Compound, Space group, System, Functional, Result
Y3RuSb4, "R-3m, No. 166", NSP calculation, r2SCAN+rVV10, average volume per atom 26 Å^3/atom
Ca2SnPF3, "P-3m1, No. 164", -, r²SCAN, enthalpy of formation -2.9 eV/atom